According to r²SCAN, Ag1 Ga2 Mg1 (I4/mmm, no. 139) has a plasma frequency ω_p of 7.53 eV, a √⟨v_F²⟩ of 11.3 ×10⁵ m/s, a bulk resistivity × electron mean free path of 10.3 ×10⁻¹⁶ Ω m², a plasma frequency along the direction where it is lowest of 6.44 eV, a largest intraband plasma frequency of 8.01 eV and an electrical resistivity times electron mean free path (ρ·λ) for transport along the best axis of 9.36 ×10⁻¹⁶ Ω m².
At the r2SCAN+rVV10 level, Bi1 Mg1 Y2 (P4/mmm, no. 123) shows a plasma frequency ω_p of 2.16 eV, a √⟨v_F²⟩ of 5.73 ×10⁵ m/s, a bulk resistivity × electron mean free path of 63.5 ×10⁻¹⁶ Ω m², a plasma frequency along the direction where it is lowest of 1.73 eV, a largest intraband plasma frequency of 2.84 eV and an electrical resistivity times electron mean free path (ρ·λ) for transport along the best axis of 36.9 ×10⁻¹⁶ Ω m².
According to r²SCAN, Au2 La1 Zn6 (P4/mmm, no. 123) has a plasma frequency ω_p of 6.34 eV, a √⟨v_F²⟩ of 9.48 ×10⁵ m/s, a bulk resistivity × electron mean free path of 12.0 ×10⁻¹⁶ Ω m², a plasma frequency along the direction where it is lowest of 4.44 eV, a largest intraband plasma frequency of 7.10 eV and an electrical resistivity times electron mean free path (ρ·λ) for transport along the best axis of 9.57 ×10⁻¹⁶ Ω m².
At the r²SCAN level, Bi1 In8 (I4/mmm, no. 139) shows a plasma frequency ω_p of 7.72 eV, a √⟨v_F²⟩ of 12.1 ×10⁵ m/s, a bulk resistivity × electron mean free path of 10.6 ×10⁻¹⁶ Ω m², a plasma frequency along the direction where it is lowest of 7.64 eV, a largest intraband plasma frequency of 7.88 eV and an electrical resistivity times electron mean free path (ρ·λ) for transport along the best axis of 10.1 ×10⁻¹⁶ Ω m².
According to r²SCAN, Hf1 Ti2 Zr6 (P6/mmm, no. 191) has a plasma frequency ω_p of 3.67 eV, a √⟨v_F²⟩ of 3.52 ×10⁵ m/s, a bulk resistivity × electron mean free path of 14.0 ×10⁻¹⁶ Ω m², a plasma frequency along the direction where it is lowest of 3.47 eV, a largest intraband plasma frequency of 4.04 eV and an electrical resistivity times electron mean free path (ρ·λ) for transport along the best axis of 12.9 ×10⁻¹⁶ Ω m².
According to r²SCAN, Mg2 Sc2 Zn1 (I4/mmm, no. 139) has a plasma frequency ω_p of 3.08 eV, a √⟨v_F²⟩ of 3.34 ×10⁵ m/s, a bulk resistivity × electron mean free path of 19.0 ×10⁻¹⁶ Ω m², a plasma frequency along the direction where it is lowest of 2.65 eV, a largest intraband plasma frequency of 3.27 eV and an electrical resistivity times electron mean free path (ρ·λ) for transport along the best axis of 17.6 ×10⁻¹⁶ Ω m².
According to r²SCAN, MgPtAg (C2/m) has a plasma frequency ω_p of 6.68 eV, a √⟨v_F²⟩ of 9.92 ×10⁵ m/s, a bulk resistivity × electron mean free path of 11.4 ×10⁻¹⁶ Ω m², a plasma frequency along the direction where it is lowest of 6.50 eV, a largest intraband plasma frequency of 6.85 eV and an electrical resistivity times electron mean free path (ρ·λ) for transport along the best axis of 10.6 ×10⁻¹⁶ Ω m².
At the r²SCAN level, Hf2 Ir1 (I4/mcm, no. 140) shows a plasma frequency ω_p of 3.50 eV, a √⟨v_F²⟩ of 3.23 ×10⁵ m/s, a bulk resistivity × electron mean free path of 14.6 ×10⁻¹⁶ Ω m², a plasma frequency along the direction where it is lowest of 3.15 eV, a largest intraband plasma frequency of 3.67 eV and an electrical resistivity times electron mean free path (ρ·λ) for transport along the best axis of 13.5 ×10⁻¹⁶ Ω m².